r2SCAN+D3(BJ) predicts that CaC4S4 (space group I41/amd) has a calculated min. direct gap of 1.883 eV.
DD-RSH-CAM gives Ge3O4 (space group #14) (uniaxially strained by +1.5% along [001]) a calculated min. direct gap of 3.973 eV.
HLE16 gives CsLuRuH6 (space group #216) a calculated min. direct gap of 2.423 eV.
DD-RSH-CAM gives ZnInAlS4 (space group #82) (under biaxial strain of -1.5% in the (100) plane) a calculated min. direct gap of 3.884 eV.
r2SCAN+rVV10 predicts that CaZrN2 (space group #166) (under an applied pressure of 1.5 GPa) has a calculated min. direct gap of 1.424 eV.
DFT (r2SCAN) gives BaBi2ZrO6 (space group #148) (under an applied pressure of 1.5 GPa) a calculated min. direct gap of 3.194 eV.
rev-vdW-DF2 predicts that K2InBiCl6 (space group #146) (under +2.25% shear between [11-20] and [0001]) has a calculated min. direct gap of 2.396 eV.
DFT (PBEsol) gives CaAuF5 (space group #2) (under biaxial strain of -0.5% in the (001) plane) a calculated min. direct gap of 2.579 eV.
mTASK predicts that SiH4 (space group I-43m) has a calculated min. direct gap of 11.69 eV.
hybrid DFT (HSE06) predicts that BaBiSbO6 (space group #149) has a calculated min. direct gap of 3.378 eV.
hybrid DFT (HSE06) gives InGa2Al3Sb6 (space group #156) (under an applied pressure of 1 GPa) a calculated min. direct gap of 0.843 eV.
hybrid DFT (HSE06) predicts that AlHBr (space group #71) has a calculated min. direct gap of 1.208 eV.
hybrid DFT (HSE06) gives CsLuO2 (space group #166) a calculated min. direct gap of 4.080 eV.
hybrid DFT (HSE06) gives MgHg2Zn3S6 (space group #156) a calculated min. direct gap of 1.853 eV.
DD-r2SCANH gives Ca2ZnTe2S (space group #71) a calculated min. direct gap of 2.709 eV.
rMS-RPBEl gives NS2O (space group #2) (under an applied pressure of 8 GPa) a calculated min. direct gap of 2.071 eV.
DFT (r2SCAN) predicts that BaCa3Se4 (space group P4/mmm) (at 2 GPa) has a calculated min. direct gap of 2.285 eV.
DFT (LDA) predicts that PbCaF4 (space group #141) has a calculated min. direct gap of 4.808 eV.
r2SCAN+D3(BJ) predicts that Tl2Ga2SSe3 (space group R3m) has a calculated min. direct gap of 0.409 eV.
r2SCAN+rVV10 gives O1-nickel dioxide (space group #164) a calculated min. direct gap of 1.387 eV.
hybrid DFT (HSE06) gives RbSbTe2 (space group R3m) a calculated min. direct gap of 1.663 eV.
DFT (r2SCAN) gives Cs2Ca2AsSb (space group P4mm) a calculated min. direct gap of 2.084 eV.
HSE06+D3 predicts that methane (space group #217) (under an applied pressure of 1 GPa) has a calculated min. direct gap of 9.700 eV.
B3LYP+SOC predicts that LuBS3 (space group #12) has a calculated min. direct gap of 3.112 eV.
DFT (LDA) predicts that MgO (space group F-43m) has a calculated min. direct gap of 3.737 eV. Experimentally, MgO (rocksalt, Fm-3m) has a band gap of 7.5 eV (direct).
hybrid DFT (HSE06) predicts that In2Ga4PAs5 (space group Pmm2) (-3.6% uniaxial strain along [001], other dimensions held) has a calculated min. direct gap of 1.244 eV, an elastic strain energy of 10.91 meV/atom and a uniaxial stress (tension positive) of -4.054 GPa.
GW (G0W0@r2SCAN) gives Be2PN3 (space group #36) a calculated min. direct gap of 6.902 eV.
DD-r2SCANH gives Bi2O3 (space group P-421c) a calculated min. direct gap of 3.163 eV. When it is measured, the band gap is 2.58 eV (β, tetragonal).
DFT (PBEsol) predicts that AuBSe2 (space group I-42d) has a calculated min. direct gap of 0.604 eV.
TASK gives InHI (space group #71) a calculated min. direct gap of 2.930 eV.
r2SCAN0 gives SnZnSe2 (space group #160) (under an applied pressure of 4 GPa) a calculated min. direct gap of 1.633 eV.
rSCAN gives carbon dioxide (space group #166) a calculated min. direct gap of 7.940 eV.